DFT results

According to scalar-relativistic ωB97M-V, an isolated pair of neutral Nb and Sn atoms (lowest electronic state found, head-on collision, by centre-of-mass energy) (remark: not checked against measurements) has an internuclear separation at closest approach for E = 1 eV of 2.069 angstrom, an internuclear separation at closest approach for E = 3 eV of 1.958 angstrom, an internuclear separation at closest approach for E = 10 eV of 1.758 angstrom, an internuclear separation at closest approach for E = 30 eV of 1.508 angstrom, an internuclear separation at closest approach for E = 100 eV of 1.211 angstrom and an internuclear separation at closest approach for E = 300 eV of 0.944 angstrom.
According to r2SCAN+rVV10, a free-standing Hf0.5Zr0.5O2 slab (parent phase: polar orthorhombic Pca21, orientation: (011), cation layers: 8) (polar c axis, alternating Hf and Zr planes, 1 O per 37 Å² cell on each surface replaced by 2 Cl apiece, surfaces labeled by the as-cut polarization) (remark: not checked against measurements; the film left that phase as it relaxed, and what it became depends on the search) has an effective coordination number (ECoN) of cation layer 1 from the positive polar face of 5.8, an effective coordination number (ECoN) of cation layer 2 from the positive polar face of 6.9, an effective coordination number (ECoN) of cation layer 3 from the positive polar face of 6.4, an effective coordination number (ECoN) of cation layer 4 from the positive polar face of 6.4, an effective coordination number (ECoN) of cation layer 5 from the positive polar face of 6.4 and an effective coordination number (ECoN) of cation layer 6 from the positive polar face of 6.4.
At the r2SCAN+rVV10 level, single Sn atom on freestanding pristine monolayer 1T-TiS2 (at the transition state for crossing the sheet) shows an E_def of the sheet of 4.55 eV.
According to ωB97M-V//ωB97X-D3(BJ), gaseous SiHFBr2 (name: dibromofluorosilane) has a vertical IE of 11.07 eV and an IP_ad of 10.57 eV.
According to transition-state theory on optB88-vdW//r2SCAN+rVV10, the reaction RuO4 → RuO3* + O* at a full inhibitor layer of 2,2,6,6-tetramethyl-3,5-heptanedione (enol) (bound by Hthd → C11H19O2* + ½ H2; 1.9 per nm²) on clean Ru(0001) surface (A = 1.57 nm², P = 10 Pa) (remark: not checked against measurements; from a constrained structure, not a true saddle; other bonds change too; the inhibitors move aside, over an unknown barrier; the top may be a constrained point on the way into the layer; with estimated vibrations) has a log10 of the back-reaction rate constant in s⁻¹ at 250 °C of -27.2.
At the r2SCAN+rVV10 level, one Y atom on free-standing pristine monolayer h-BN (where it lands, in a periodic sheet of 72 atoms) shows a top filled electronic level, measured from the vacuum level on the side where the atom sits of -3.21 eV and an E_LUMO − E_vac (atom side) of -2.05 eV.
According to RPBE on r2SCAN+rVV10 geometries, a shorted metal-ferroelectric-metal structure of Pca2_1 Hf0.5Zr0.5O2(001) with Ni(110) as top and bottom electrodes (8 cation layers thick, ordered alloy, fcc Ni strained to match the film, abrupt interfaces, single domain, polarization relative to cubic fluorite) (remark: the same calculation in r2SCAN+rVV10 missed its lab check; includes any change in the interface's bonding) has a Φn(P away from electrode) − Φn(P toward electrode) of -0.55 eV.
According to DFT (r2SCAN), ZnO:Nb (P63mc, [Nb] = 2.6×10²¹ cm⁻³, 6.25% of Zn sites) (periodic dopants in charge state q = 0, undoped lattice parameters from r2SCAN, w/o SOC) (remark: not checked against measurements) has a doping-induced shift of the lowest level of the split valence band edge (majority spin) of -0.557 eV, a spectral weight (SW) of the lowest-energy majority-spin level arising from VBM splitting of 7 %, a doping-induced valence-band-edge shift ΔEv for the second-lowest split component (majority spin) of -0.016 eV and a share of the valence-band-edge spectral weight in its second-lowest split component (majority spin) of 72 %.
According to r2SCAN-D4//ωB97X-D3(BJ), the gas-phase dissociative ionization e⁻ + cod → C8H11 (SMILES [CH]1/C=C\CC/C=C\C1) + H⁺ + 2 e⁻ (parent molecule: 1,5-cyclooctadiene) has a thermodynamic threshold (T = 0 K) of 16.91 eV.
At the r2SCAN on r2SCAN+rVV10 geometries level, a surface O atom (bonded to H and Si, and to B of the adsorbate; 0.3 Å below the adsorbate-free surface's top heavy atom) beside intact adsorbed BCl3 on dried amorphous SiO2, with strained, exposed Si and 1.4 free OH per nm² (coverage 0.69 per nm²) (remark: one small patch, and a learned potential made the glass; the surface is metastable, as it has a lower form; at best metastable, as a reacted form is lower) shows a Bader atomic charge q(O) in the electronic ground state of -1.52 e and a final-state Bader charge of O, including the core-hole charge of -0.95 e.
At the rev-vdW-DF2 level, HF(ads) on the clean (001) surface of tetragonal W2N isotypic with β-Mo2N (coverage 0.68 per nm², reacted: split into F (on W) and H (on W), 1 F-H bond opened) (remark: the same calculation in r2SCAN+rVV10 missed its lab check; the surface is metastable, as it has a lower form; other products may be lower) shows an E_ads for reactive adsorption from the gas phase (negative if exothermic) of -2.36 eV.
According to ωB97M-V without VV10//ωB97X-D3(BJ), gaseous ZrHF (name: fluorohydridozirconium) has an electric dipole moment of 2.61 D.
According to ωB97X-D3(BJ), gaseous PFCl⁺ (singlet, cation of: chlorofluorophosphorus) has a harmonic wavenumber of normal mode 1 of 3 in order of increasing frequency of 328 1/cm, a harmonic wavenumber of normal mode 2 of 3 in order of increasing frequency of 691 1/cm and a harmonic wavenumber of normal mode 3 of 3 in order of increasing frequency of 1005 1/cm.
According to a collision-limit estimate on ωB97M-V//PBE0-D3(BJ), the gas-phase reaction Zr(CH2SiMe3)Cl3 → ZrCl3 + CH2SiMe3 (remark: not checked against measurements) has a log10 of an upper bound on the high-pressure rate constant in s⁻¹ at 200 °C of -14.1, a log10 of an upper bound on the high-pressure rate constant in s⁻¹ at 300 °C of -8.2 and a log10 of an upper bound on the high-pressure rate constant in s⁻¹ at 400 °C of -4.0.
At the LAK on r2SCAN geometries level, an O atom (bonded to 4 In; 3.04 Å from the defect) at an O vacancy holding one H (charge +1; as H on metal; the missing O was bonded to 4 In; nearest metals In at 2.1 Å, In at 2.2 Å, In at 2.6 Å, In at 3.0 Å and In at 3.5 Å) in amorphous ternary oxide containing indium and zinc in a mole ratio of 2 to 1 (remark: such values missed their lab check; a learned potential made the glass) shows a ¹⁷O quadrupolar coupling constant C_Q of -2.12 MHz.
At the HSE06 on r2SCAN geometries level, a Zn atom (neighbours O at 1.84, 1.88 and 2.01 Å; nearest metal Ga at 3.13 Å; 2.01 Å from the defect) at an O vacancy (charge +1; the missing O was bonded to 1 In, 1 Ga and 1 Zn; nearest metals In at 2.0 Å, Zn at 2.0 Å, Ga at 2.6 Å, Ga at 3.2 Å and In at 3.8 Å) in a-InGaZnO4 model prepared by cooling at 3 K/ps (remark: not checked against measurements; a learned potential made the glass; it may ionize in a larger cell; the isotropic part lacks core polarization; this form is never the stable one in HSE06) shows an isotropic part of the ⁶⁷Zn hyperfine interaction of 36.8 MHz, a zinc-67 principal hyperfine parameter A of smallest magnitude of 33.6 MHz, an intermediate-magnitude ⁶⁷Zn A-tensor principal component of 35.6 MHz and a principal value of A(⁶⁷Zn) with the largest magnitude of 41.1 MHz.